Calculated properties

compound	symmetry	system	functional	result
Pb2SnS2Se	P1	-	r2SCAN	calculated occupied-unoccupied gap 0.136 eV
Ca2BN2F	Pnma, No. 62	substitutional Si impurity at the B site, 1 in 8	LDA	calculated occupied-unoccupied gap 0.520 eV
Ga7As6Sb	I-4m2, No. 119	neutral As vacancy (site 3 of 3), 28-atom cell	HSE06	calculated occupied-unoccupied gap 0.000 eV
Co3C2Se2O10	C2/m, No. 12	substitutional Fe impurity at the Co site (site 1 of 2), 1 in 6	PBEsol0	calculated occupied-unoccupied gap 3.069 eV; net spin magnetisation per cell 19 μ_B; max. atomic spin moment ms 3.574 μ_B